First-principles data

* Ni2In3 (space group P-3m1), at 4 GPa: PBE density of states within about 0.2 eV of the Fermi level 0.319 states/eV per atom
* HfIr3Rh3As4 (space group Amm2), +2% biaxial strain in the (100) plane: rev-vdW-DF2 theoretical band gap 0.00 eV
* SnPbS2 (space group P4/mmm, no. 123): r2SCAN formation energy -0.53 eV/atom
* MoVSe4 (space group P-6m2, no. 187), (0001) plane strained biaxially by -1.5%: rev-vdW-DF2 lattice constant a 3.259 Å, lattice constant c 12.90 Å, density 6.476 g/cm³, mean distance to the nearest neighbour 2.503 Å, shortest distance from Se to its first shell of neighbours 2.476 Å, longest distance from Se to its first shell of neighbours 2.531 Å
* AlB2N3 (space group Fmm2, no. 42): GW (G₀W₀@PBE) theoretical smallest direct gap 5.122 eV
* LiNiSi4 (space group I4/mcm, no. 140): PBE formation energy -0.09 eV/atom
* Fe6Co5Ni (space group Pmmm), +3% shear strain between [010] and [100]: PBEsol density of states within about 0.4 eV of the Fermi level 0.901 states/eV per atom, spin polarisation near the Fermi level -63.54 %, largest spin moment on one atom 2.706 μB, energy relative to the unstrained cell 4.581 meV/atom, shear stress 4.302 GPa
* ordered Hf0.5Ti0.5O2 (space group C2/m, no. 12), (001) plane strained biaxially by +4.5%: PBEsol volume 14.0 Å³/atom